DFT results

HSE06 (partly with r2SCAN force constants) + T-matrix and Boltzmann transport gives interstitial Fe in bixbyite In2O3 (Ia-3) (charge +3, 5 unpaired electrons, no free-carrier scattering, 1e20 defects/cm³) (remark: the same calculation in r2SCAN missed its lab check on dopants that give free carriers; the defect's scattering is probably a little low; leaves out scattering by the defect's spin or reorientation) a decrease in the lattice contribution to the thermal conductivity at 300 K of 46 % and a thermal resistivity increment ΔW (300 K) of 67 m K/kW.
RPBE//rev-vdW-DF2 predicts that Al(CH₃)₃Cl* → Al(CH₃)₃* + Cl* on Al/Ni-terminated NiAl(110) (remark: only an estimate, as no saddle converged) has an Ea from the adsorbed reactant of 0.20 eV.
rev-vdW-DF2//r2SCAN+rVV10 predicts that the reaction MoO2Cl2 → MoO2Cl* + Cl* at a full inhibitor layer of 3-hexyne (bound by hexyne → C6H9* + ½ H2; 3.0 per nm²), less one molecule per cell, on pristine Pt(111) (supercell area of 1.67 nm²) (remark: not checked against measurements) has a reaction energy before product desorption, relative to the separated reactants of -1.13 eV.
r2SCAN+rVV10 predicts that SiMe3Cl adsorbed on hydroxylated bixbyite Y2O3(111), with 3.1 bridging OH per nm² (coverage 0.52 per nm², reacted: split into SiC3H9 (on O) and Cl (on Y), 1 Si-Cl bond opened) (remark: not checked against measurements; other products may be lower) has a reactive adsorption energy from the gas (negative if exothermic) of -3.09 eV.
ωB97X-D3(BJ) gives an intermediate of the gas-phase oxidative addition Rh(acac) + H2 → RhH2(acac) (triplet, with both the old and the new bonds; acac: acetylacetonate) a Hirshfeld fragment charge (first reactant) of -0.01 e and an integrated spin density on the atoms of reactant 1 of 1.95.
rev-vdW-DF2 gives PCl₃ on clean TiN(100) (coverage 0.86 per nm², reacted: split into PCl2 (on Ti) and Cl (on Ti), 1 P-Cl bond opened) a shortest bond from adsorbate Cl to surface Ti of 2.36 Å.
HSE06 on r2SCAN geometries predicts that an O atom (bonded to 1 In and 3 Zn; 3.25 Å from the defect) at an O vacancy holding one H (charge +1; as H on metal; the missing O was bonded to 4 Zn; nearest metals Zn at 2.0 Å, Zn at 2.1 Å, Zn at 2.2 Å, Zn at 2.6 Å and Zn at 3.6 Å) in amorphous indium zinc oxide with an atomic In:Zn ratio of 1:5 (remark: such values missed their lab check; a learned potential made the glass; includes a lasting rearrangement of the glass) has a ¹⁷O C_Q of 3.40 MHz.
RPBE ΔSCF on r2SCAN+rVV10 geometries gives a surface Ru atom (bonded to 9 Ru, and to F of the adsorbate; level with the adsorbate-free surface's top heavy atom; one of 11 alike) beside the adsorbed product of the step WF4* → WF3* + F* (earlier: WF6 dissociates at its bond to F, then the fragment gives F to the face) on bare Ru(0001) (coverage 0.99 per nm²) (remark: its lab check passed, but had no case like this; the product may have lower forms) a Ru 3d5/2 core-level binding energy (CLBE, Fermi-level reference, aligned to one measured peak) of 279.75 eV and a Ru 3d5/2 BE shift from the substrate signal of -0.24 eV.
r2SCAN gives Ru diffusing by the vacancy mechanism in tungsten semicarbide (W₂C) (P-31m) (replacing tungsten, with a tungsten-site vacancy as its partner) (remark: not checked against measurements; activation energies built on it missed their lab check) a migration energy along [001] of 3.02 eV, an upper limit on the migration energy for diffusion in all three dimensions of 3.18 eV and an E_saddle,max (solute hops) − E_min (solute–vacancy pair) of 2.34 eV.
PBEsol on HSE06 geometries predicts that the model's 3 Si atoms bonded to two Ge and two O in the Si0.5Ge0.5 in a stack of HfO₂ with an interfacial layer of SiO₂ on Si₀.₅Ge₀.₅(001) strained to match silicon (remark: atoms' shifts narrowly missed their lab check; one small model of the interface; the alloy is an ordered stand-in; the frozen core made Si's shifts 12% too large in test molecules) has a mean initial-state Si 2p BE shift vs. the mean line inside the Si₀.₅Ge₀.₅ of 0.84 eV, a min. initial-state Si 2p CLS (vs. Si₀.₅Ge₀.₅ interior average) of 0.79 eV and a max. initial-state Si 2p CLS (vs. Si₀.₅Ge₀.₅-interior average) of 0.88 eV.
PBE0-D3(BJ) predicts that the gas-phase reaction (CH3)2NNH2 → CH3NCH2 + NH3 has a size of the transition state's single imaginary frequency of 544 cm-1, a r(C···H) of the scissile bond in the transition structure of 1.887 Å, a d(N–N) at the saddle point for the bond being cleaved of 1.488 Å and a N-H bond length in the transition state (forming bond) of 1.075 Å.
harmonic transition-state theory on r2SCAN+rVV10//rev-vdW-DF2 gives the reaction CHCCC* → CHC* + C2* on Mo(110) (remark: the same calculation in rev-vdW-DF2 missed its lab check on barriers) a log10(k1/s⁻¹), forward step, T = 200 °C of 6.8, a log10(k1/s⁻¹), forward step, T = 300 °C of 7.9, a log10(k1/s⁻¹), forward step, T = 400 °C of 8.7 and a log10 of the site-normalized backward rate constant in s⁻¹ at unit coverages, 300 °C of -1.0.
DD-PBE0 on HSE06 geometries gives a C–C defect pair (C_O–C_Si) in α-quartz silicon dioxide (charge -1, spin 1/2, about C1 symmetry, nucleus: Si with 4 O at 1.65 to 1.75 Å and 1 C at 2.08 Å, 2.08 Å from the atom with the most spin) (remark: this charge is never the stable one; the isotropic part lacks core polarization) a ²⁹Si isotropic hf coupling (Axx + Ayy + Azz)/3 of 31.3 MHz and a ²⁹Si anisotropic hyperfine parameter b (with A∥ = a + 2b) of 1.11 MHz.
r2SCAN+rVV10 gives tetragonal (P42/nmc) HfO2 with Ce on 12.5% of the cation sites (clamped to the polar phase's (111) plane at +2% biaxial strain, in its own lowest orientation, one quasi-random Hf28Ce4O64 cell) (remark: the tetragonal cell is distorted, and is tetragonal only on average) a volume per cation of 34.57 Å3 and an average in-plane stress (positive = tensile, negative = compressive) of 3.5 GPa.
r2SCAN+rVV10 gives sphalerite-type GaN with Lu occupying 4.17% of the cation sublattice (fully relaxed, single Ga₄₆Lu₂N₄₈ SQS) a mean Ga charge state from Bader partitioning, positive for electron loss of 1.65 e, a mean Lu charge state from Bader partitioning, positive for electron loss of 1.94 e and a mean N charge state from Bader partitioning, positive for electron loss of -1.66 e.
LC-ωPBE-D3(BJ)/SMD//B3LYP-D4 predicts that H₂O₂-mediated Al–O bond scission in the Al₂O₃ model cluster AlF₂(H₂O)-OAl(OH)₂(H₂O) in water without cleavage of the etchant's O–O bond (microsolvated by 3 extra waters, 1 mol/L etchant, metal binds the entering ligand first) (remark: this method missed its lab check; includes the metal's uptake of water; the metal may hold too few waters; forms with a further bridge, which can be much lower, were left out) has a Gibbs free energy change from the separated reactants to the product complex at 25 °C of 12.2 kJ mol⁻¹.